When Al(acac)(CH$_3$)$_2$* → Al(acac)(CH$_3$)* + CH$_3$* on Ru(10$\bar{1}$1) (acac: acetylacetonate) is calculated with rev-vdW-DF2, the breaking Al-C bond distance at the TS is 2.75 angstrom, the rigid-slab imaginary frequency at the first-order saddle point, given as a positive number is 80 1/cm, the total net Bader charge of the adsorbed species in the TS geometry is -0.40 e and the ZPE(TS) − ZPE(reactant state) is -0.03 eV.

We ran r2SCAN on V on Al's site in PtAl2 (space group Fm-3m) and found that its Bader charge on V is 1.17 e, its magnetic moment on the V atom is 2.04 Bohr magnetons, its V$_{rel}$ is 0.9 Å³, its minimum V-Pt distance is 2.56 angstrom and its minimum V-Al distance is 2.96 angstrom.

We ran HSE06 on N_O near the a-Al$_2$O$_3$/a-InGaZnO$_4$ interface (1.8 Å into the amorphous InGaZnO4 from interface 2, at a site bonded to 2 In + 2 Zn) (remark: one site in one model; a metastable level; includes a wider rearrangement of the stack; not converged with the cell's size; this method missed its lab check; includes rebonding) and found that its mass-weighted atomic displacement on charge capture or emission, ΔQ (+2/+1) is 24.0 amu^½ Å.

We ran r²SCAN + T-matrix on In on Al's site in α-Al2O3 (space group R-3c) (charge -2, In relaxed off the site) (remark: not checked against measurements; the defect's scattering is probably a little low; a charged defect's resonance can depend on the cell's size) and found that its minimum resonant phonon-scattering frequency, sharp or broad, from the phase shifts δ(ω) is 3.3 THz.

When a Ge dangling bond (backed by three Ge) with added OH near the interface of HfO2 on Ge(001) (0.6 Å into the Ge from interface 2, the lower (001) face of Ge against HfO2) is calculated with HSE06 (remark: one site in one model; the passivant also bonds to other atoms), the total spin magnetic moment (q = -1) is 1 Bohr magnetons and the Hirshfeld spin population of the most spin-polarized atom, Ge, charge state -1 is 0.26 Bohr magnetons.

We ran r2SCAN on an O atom (bonded to 4 In; 3.56 Å from the defect) at an O vacancy (charge +2; the missing O was bonded to 4 In; nearest metals In at 2.5 Å, In at 2.5 Å, In at 2.5 Å, In at 2.7 Å and In at 3.5 Å) in amorphous In$_2$O$_3$ (a-In$_2$O$_3$) (remark: such values missed their lab check; a learned potential made the glass) and found that its ¹⁷O C_Q is -3.15 MHz and its asymmetry parameter of the nuclear quadrupole interaction is 0.41.

When an O atom (neighbours Ga at 1.81 Å (which has 4 O), Zn at 1.90 Å (4 O), Zn at 1.97 Å (4 O); 2.46 Å from the defect) at an O vacancy (charge 0; the missing O was bonded to 2 Ga and 2 Zn; nearest metals Ga at 1.5 Å, Zn at 1.6 Å, Zn at 2.3 Å, Ga at 2.7 Å and Ga at 3.5 Å) in amorphous multicomponent oxide with In, Ga and Zn cations in a mole ratio of 1:3:6 is calculated with r²SCAN ΔSCF (remark: not checked against measurements; a learned potential made the glass), the E$_B$(O 1s) − ⟨E$_B$(O 1s, defect-free film)⟩ is 0.00 eV.

We ran LDA on polar orthorhombic (Pca21) Hf0.5Zr0.5O2 with Y on 3.12% of the cation sites and P on 3.12% of the cation sites (stress-free, one quasi-random Hf15Zr15YPO64 cell, single domain, axis 1 the long one and 3 along the polarization as counted from fluorite) (remark: not checked against measurements) and found that its d33 is -2.5 pm/V, its d31 is -1.6 pm/V, its d32 is -2.3 pm/V, its d15 is -1.2 pm/V, its d24 is 9.0 pm/V and its thin-film piezoelectric coefficient d33,f along c, substrate-clamped is -3.96 pm/V.

We ran PBEsol on rescaled r²SCAN geometries on an excess fluorine atom in a-Ta$_{75}$Si$_{25}$ (in one cell, at the highest saddle of the easiest endless path, with nearby atoms Ta 2.14, Ta 2.17, Ta 2.29, Ta 2.31 Å away, without zero-point energy) (remark: not checked against measurements; a most stable site has a host atom moved to another place, and a lower one may have been missed; for H in metallic glasses such barriers are mostly above the measured ones; a learned potential made the glass) and found that its energy barrier to diffusion E$_{diff}$ is 1.47 eV.

When the reaction Ge-Se + H2 → Ge-H + H-Se of one molecule with one Ge-Se bond in non-crystalline GeSe (mean over 3 typical bonds) is calculated with rev-vdW-DF2 on r²SCAN+rVV10 geometries (remark: the same calculation in r2SCAN+rVV10 missed its lab check on reaction energies; a learned potential made the glass; many such bonds gave no path; at some sites the attacked bond doesn't fully break; at some sites it includes a lasting rearrangement of the glass), the reaction energy ΔE referenced to the isolated molecule and the bare glass, negative if favorable is 1.20 eV.

When the Cl-for-O substitution in amorphous Ga-Zn oxide with 5 Ga to every 1 Zn (mean over sites, Fermi level at the conduction band minimum, against ½Cl2 and ½O2) is calculated with HISS (remark: a learned potential made the glass; not checked against measurements), the energy of formation for charge state +1 is 3.70 eV and the energy of formation for charge state -1 is 3.08 eV.

When the reaction AsCl3(g) → AsCl2* + Cl* (dissociative adsorption; AsCl2 goes to the Si rest atom and Cl to the Si adatom) at an adatom and the nearest rest atom (bare Si and bare Si) on bare Si(111)-(2×2) surface with adatoms (1.54 nm² cell) is calculated with HSE06-D3(BJ)//r²SCAN+rVV10 (remark: not checked against measurements), the adsorption energy prior to reaction, negative for binding is -0.81 eV and the reaction energy relative to the separated reactants is -3.26 eV.